Computed values

## amorphous InGaZnO4 of low density (5.53 g/cm³), Ga atom (bonded to 4 O; 3.01 Å from the defect) at an O vacancy holding one H (charge -1; as H on metal; the missing O was bonded to 4 In; nearest metals In at 1.9 Å, In at 2.0 Å, In at 2.5 Å, In at 2.7 Å and Ga at 3.6 Å)
r2SCAN meta-GGA results
remark: such values missed their lab check; a learned potential made the glass; metals trap two of the electrons, and in HSE06 such forms are almost never as stable as charge +1; includes a lasting rearrangement of the glass
⁷¹Ga quadrupolar coupling constant C_Q: 11.6 MHz
electric field gradient asymmetry parameter: 0.86

## alpha-quartz silica (P3$_{2}$21, trigonal), silicon-site vanadium
HSE06 hybrid DFT results
remark: this method missed its lab check
maximum stable charge state, q$_{max}$: 1 e
lowest stable net charge: -1 e

## the gas-phase ion-pair formation e⁻ + CuMe → Cu⁺ + CH3⁻ + e⁻
PBE0-D3(BJ)//ωB97X-D3(BJ) results
remark: not checked against measurements
0 K thermochemical threshold energy: 10.36 eV

## the reaction CH3CHC(O)CHCCHC* → CH2CHC(O)CHCCHC* + H* on Ru(0001)
rev-vdW-DF2 results
C-H bond length in the transition state (breaking bond): 1.39 Å
ν‡ (magnitude of the imaginary frequency, fixed slab): 479 cm^-1
q$_{Bader}$(ads) at the TS: -1.34 e
E$_{ZPE}$(TS) − E$_{ZPE}$(IS): -0.12 eV

## m-HfO$_{2}$ (-101) slab in vacuum (P21/c, 8 cation layers), after adsorption of 3 NH$_{3}$ per 35 Å² on each of the two surfaces
r²SCAN+rVV10 results
remark: not checked against measurements; some molecules are loosely bound and turn easily; sensitive to the arrangement of H
CN_eff (cation layer 7 from the higher-E$_{vac}$ side): 6.8
CN_eff (cation layer 8 from the higher-E$_{vac}$ side): 6.5